Computed values

SrMgNiF6 (P-31c), Mg and Ni on each other's sites, charge: 0
functional: r²SCAN+U
energy to exchange two nearby atoms: 0.00 eV

orthorhombic GaLaBaO4 (P212121), Ba_La + La_Ba antisite pair, charge: 0
functional: DFT-r2SCAN
energy to exchange two nearby atoms: 1.02 eV

orthorhombic TiLu2O5 (Pnma), Lu_Ti + Ti_Lu antisite pair, charge: 0
functional: DFT-r2SCAN
energy to exchange two nearby atoms: 2.57 eV

wadeite-type SnRb2Si3O9, Si_Sn + Sn_Si antisite pair, charge: 0
functional: DFT-r2SCAN
energy to exchange two nearby atoms: 2.79 eV